Computed values

Rb$_2$PdH$_4$(100) (I4/mmm) (6.0 Å slab) was studied in r2SCAN+rVV10, where its calculated lowest direct bandgap equals 3.330 eV.

Within r2SCAN meta-GGA, an As atom occupying a Sb lattice site in TiPd$_2$Sb (P4/mmm) (1 out of 8) is found to have an a of 4.001 Å, a c of 4.118 Å, an average nearest-neighbor distance at the 12-coordinate dopant site of 2.819 Å and a volume change per atom of -1.049 %.

Within r2SCAN+SOC, InGaAs$_2$(11-20) (R-3m) (7.7 Å slab) (remark: doubtful: it includes the strain energy of another functional's geometry) is found to have a γ$_{surf}$ of 0.44 J/m2.

Ba substituting for Rb in Rb2RhF6 (P-3m1) (1 in 6) was studied in r2SCAN meta-GGA, where its net spin magnetic moment per cell equals 2 Bohr magnetons and its largest on-site spin moment equals 0.431 Bohr magnetons.

A Bi atom occupying a Sb lattice site (site 4 of 6) in In$_5$GaSb$_6$ (Cm) (1 out of 18) was studied in DFT (PBEsol), where its substitutional energy equals 0.32 eV.

orthorhombic LuGaO$_3$(100) (11.0 Å slab) was studied in r2SCAN meta-GGA, where its EA equals 3.36 eV.

A neutral In vacancy (site 2 of 5) in La$_2$CuIn$_7$ (P4mm) (supercell of 30 atoms) was studied in optB88-vdW, where its average DOS within approximately ±0.4 eV of the Fermi level equals 0.433 states/eV per atom.

Lu substituting for La in LiLa2FeO6 (R-3) (25% Lu) was studied in HSE06 hybrid DFT (remark: not the ground state), where its a equals 5.435 Å, its c equals 12.93 Å, its average nearest-neighbor distance at the 9-coordinate dopant site equals 2.523 Å and its volume change per atom equals -1.369 %.

Within DFT (PBEsol), MgSc$_2$Hf(11-20) (R-3m) (11.1 Å slab) is found to have an average DOS within approximately ±0.2 eV of the Fermi level of 1.329 states/eV per atom.

A Sn atom occupying a Si lattice site in Ti$_5$GeSi$_2$ (Fmmm) (1 out of 8) was studied in r2SCAN meta-GGA, where its average DOS within approximately ±0.4 eV of the Fermi level equals 0.959 states/eV per atom.

Within r2SCAN+D3(BJ), a sheet of WReTe4 (P-1) (1 layer) is found to have a workfunction of 4.47 eV.

Within r2SCAN meta-GGA, a substitutional Bi dopant (site 1 of 3) in open-framework Si (Si24) (Cmcm) (1 out of 60) is found to have an a of 3.863 Å, a b-axis length of 10.75 Å, a c of 12.68 Å, an average nearest-neighbor distance at the 4-coordinate dopant site of 2.661 Å and a volume change per atom of 1.107 %.